When a single Mn adatom on the Ni(100) surface is calculated with RPBE (remark: the same calculation in r2SCAN+rVV10 missed its lab check on metal adatoms), the adatom binding energy relative to the free atom (negative = bound) is -3.126 eV.
We ran DFT (PBEsol) on a single Ru adatom on Ta(110) with Mn in a quarter of its top layer (remark: the same calculation in r2SCAN+rVV10 missed its lab check on metal adatoms; the clean slab's structure differs between functionals; the added element's arrangement is assumed) and found that its adatom binding energy relative to the free atom (negative = bound) is -7.802 eV.
When the Na adatom on single-layer 1T-HfS₂ is calculated with rev-vdW-DF2 (remark: the same calculation in r2SCAN+rVV10 missed its lab check on metal adatoms), the adatom binding energy relative to the free atom (negative = bound) is -2.305 eV.
When a single Na adatom on uncoated InP(110) is calculated with HSE06+D3(BJ)//r2SCAN+rVV10 (remark: the same calculation in r2SCAN+rVV10 missed its lab check on metal adatoms), the adatom binding energy relative to the free atom (negative = bound) is -1.752 eV.
We ran RPBE on a single Zn adatom on W(100) (remark: the same calculation in r2SCAN+rVV10 missed its lab check on metal adatoms) and found that its adatom binding energy relative to the free atom (negative = bound) is -1.556 eV.
When a single Cu adatom on monolayer 1T-ZrS2 is calculated with r2SCAN+rVV10 (remark: this method missed its lab check on metal adatoms; may depend on the cell and k-mesh), the adatom binding energy relative to the free atom (negative = bound) is -3.283 eV.
When an adsorbed Pt monomer on Au(111) stretched biaxially by 3% is calculated with RPBE (remark: the same calculation in r2SCAN+rVV10 missed its lab check on metal adatoms), the adatom binding energy relative to the free atom (negative = bound) is -3.590 eV.
When a single Bi adatom on Al(100) is calculated with r2SCAN+rVV10 (remark: this method missed its lab check on metal adatoms), the adatom binding energy relative to the free atom (negative = bound) is -3.311 eV.
We ran DFT (PBEsol) on a single N adatom on the Rh(100) surface (remark: not checked against measurements) and found that its adatom binding energy relative to the free atom (negative = bound) is -6.252 eV.
We ran r2SCAN+rVV10 on a single B adatom on uncoated TiC(100) (remark: not checked against measurements) and found that its adatom binding energy relative to the free atom (negative = bound) is -5.592 eV.
When a single V adatom on 4H-SiC(0001), with one H on each top Si atom is calculated with r2SCAN+rVV10 (remark: this method missed its lab check on metal adatoms), the adatom binding energy relative to the free atom (negative = bound) is -1.071 eV.
We ran DFT (PBEsol) on an adsorbed Ti monomer on Ag(111) stretched biaxially by 3% (remark: the same calculation in r2SCAN+rVV10 missed its lab check on metal adatoms) and found that its adatom binding energy relative to the free atom (negative = bound) is -3.039 eV.
When an adsorbed Ag monomer on Cu(111) stretched biaxially by 1.5% is calculated with RPBE (remark: the same calculation in r2SCAN+rVV10 missed its lab check on metal adatoms), the adatom binding energy relative to the free atom (negative = bound) is -1.823 eV.
When Ag₁ on 3% biaxially strained (tensile) monolayer WS₂ is calculated with rev-vdW-DF2 (remark: the same calculation in r2SCAN+rVV10 missed its lab check on metal adatoms), the adatom binding energy relative to the free atom (negative = bound) is -0.591 eV.
When a single Os adatom on bare RuAl(110) is calculated with r2SCAN+rVV10 (remark: this method missed its lab check on metal adatoms; the slab's magnetism may be an artefact), the adatom binding energy relative to the free atom (negative = bound) is -6.151 eV.
When a single nitrogen adatom on bare WC(0001) ending in W is calculated with rev-vdW-DF2 (remark: not checked against measurements), the adatom binding energy relative to the free atom (negative = bound) is -7.307 eV.
When a single Si adatom on the Mo(100) surface is calculated with RPBE (remark: not checked against measurements), the adatom binding energy relative to the free atom (negative = bound) is -6.250 eV.
When a single Re adatom on uncoated GaN(101̄0) is calculated with rev-vdW-DF2 (remark: the same calculation in r2SCAN+rVV10 missed its lab check on metal adatoms; the adatom is metastable, as it's lower once it enters or rearranges the surface), the adatom binding energy relative to the free atom (negative = bound) is -3.683 eV.
We ran rev-vdW-DF2 on a single Bi atom adsorbed on the pristine β-Mo₂N(001) surface (remark: the same calculation in r2SCAN+rVV10 missed its lab check on metal adatoms) and found that its adatom binding energy relative to the free atom (negative = bound) is -4.288 eV.
When a single Bi adatom on Os(0001) is calculated with DFT (PBEsol) (remark: the same calculation in r2SCAN+rVV10 missed its lab check on metal adatoms), the adatom binding energy relative to the free atom (negative = bound) is -4.650 eV.
When a single Ta adatom on Ir(111) under 1.5% of biaxial tension is calculated with RPBE (remark: the same calculation in r2SCAN+rVV10 missed its lab check on metal adatoms), the adatom binding energy relative to the free atom (negative = bound) is -7.665 eV.
When a single Cu adatom on two layers of pseudomorphic Cu on Pt(111) is calculated with RPBE (remark: the same calculation in r2SCAN+rVV10 missed its lab check on metal adatoms; it's partly embedded in the top layer; the added element's arrangement is assumed), the adatom binding energy relative to the free atom (negative = bound) is -2.325 eV.
We ran r2SCAN+rVV10 on Ru/graphene (single adatom) at 1.5% biaxial tension (remark: this method missed its lab check on metal adatoms) and found that its adatom binding energy relative to the free atom (negative = bound) is -1.595 eV.
We ran HSE06+D3(BJ)//r2SCAN+rVV10 on a single In atom adsorbed on the pristine β-Si₃N₄(0001) surface (remark: the same calculation in r2SCAN+rVV10 missed its lab check on metal adatoms; the adatom is metastable, as it's lower once it enters or rearranges the surface; the surface is metastable, as it has a lower form) and found that its adatom binding energy relative to the free atom (negative = bound) is -3.075 eV.